- ZnInF3 in Cmcm, (021) surface, ending in F over Zn, from the bulk band edges: r²SCAN+rVV10 electron affinity χ 5.2 eV
- Cs4Mg3H10 (cesium magnesium hydride) in Cmce, Tb incorporated on the Mg sublattice, site 8f at 0 0.12 0.84, in equilibrium with the phases into which the crystal would decompose: r²SCAN with HSE06 band edges E_form (E_F at midgap) 0.72 eV